Formula; Symmetry; Theory; E_f [eV per atom]
YInSTe; R3m; optPBE-vdW; -1.3
GaAlNP; Pmn2_1; HSE06; -0.5